First-principles data

formula & symmetry & case & theory & remark & result \\
\hline
clean GaSb (110) & - & reaction AsH2C(CH3)3(g) → AsHC(CH3)3* + H* (dissociative adsorption; AsHC(CH3)3 goes to the Ga atom and H to the Sb atom) at two bonded surface atoms (bare Ga and bare Sb), 1.58 nm² supercell & r2SCAN+rVV10 & - & interatomic distance of the newly created As-Ga bond in the reaction product 2.45 Å; interatomic distance of the newly created H-Sb bond in the reaction product 1.71 Å \\
the reaction SiCl4* → SiCl3* + Cl* on Si-terminated tetragonal WSi2(112) precovered with 4.8 CH3 per nm² & - & 1.24 nm² cell & optB88-vdW//rev-vdW-DF2 & the same calculation in rev-vdW-DF2 missed its lab check on clean surfaces' barriers; only an estimate, as no saddle converged; the clean surface's value is doubtful; it binds differently on the clean surface & change in apparent activation energy relative to the clean surface, both measured from the gas phase 1.28 eV \\
amorphous In-Ga mixed oxide with a molar In-to-Ga ratio of 2:1 & - & O atom (neighbours Ga at 1.90 Å (which has 5 O), In at 2.10 Å (4 O), In at 2.25 Å (6 O); 2.46 Å from the defect) at an O vacancy with one H 4.1 Å away (charge -1; as H on metal; the missing O was bonded to 1 In and 2 Ga; the metals nearest to the vacant site are In at 1.6 Å, In at 1.6 Å, In at 2.9 Å, In at 3.2 Å and Ga at 3.5 Å) & r2SCAN ΔSCF & not checked against measurements; a learned potential made the glass; metals trap two of the electrons, and in HSE06 such forms are almost never as stable as charge +1; without the cell's charged background, about 0.2 eV higher per unit of positive charge & oxygen 1s core-level binding energy minus its mean value in the film without defects -1.11 eV \\
step in which adsorbed Ru(CH3)F4 and adsorbed H react to give adsorbed RuF4 and adsorbed CH4 on Al/Ru-terminated RuAl(110) & - & - & harmonic transition-state theory on RPBE//rev-vdW-DF2 & the barrier may be far too high, as the top wasn't joined to the reactant; no saddle, as the path falls straight to the products & log10 k$_{fwd}$ (s⁻¹ per site, unit coverages) at 200 °C 0.5; log10 k$_{fwd}$ (s⁻¹ per site, unit coverages) at 300 °C 2.8; log10 k$_{fwd}$ (s⁻¹ per site, unit coverages) at 400 °C 4.4; log10 of the reverse reaction rate per site in s⁻¹ at unit coverages and 300 °C -2.3 \\
gas-phase dissociative ionization e⁻ + PH(NEt2)2 → P(NEt2)2⁺ + H + 2 e⁻ & - & - & B2GP-PLYP-D3(BJ)//ωB97X-D3(BJ) & not checked against measurements & thermochemical onset at 0 K 8.26 eV \\
gas-phase dissociation GaMe2(NMe3) → GaMe2 + NMe3 & - & - & CCSD(T)//ωB97X-D3(BJ) & not checked against measurements & bond dissociation energy D_0 0.86 eV \\
HfZrO4 & Pc & vacancy of Hf, net spin 0 μB at charge 0 and 1 μB at charge -1 & HISS & the same atoms are lower as another defect; a lower electronic state was found; the carrier changes its orbital on the way; one vibration describes it poorly; such barriers missed their lab check, and real ones can be far lower & Marcus-theory energy barrier to electron capture, initial charge 0 0.03 eV \\
the reaction Zr(CH3)(Cp)* → Zr(Cp)* + CH3* on Al-terminated D023-ZrAl3(110) & - & - & RPBE//rev-vdW-DF2 & - & activation energy from the adsorbed reactant 0.38 eV \\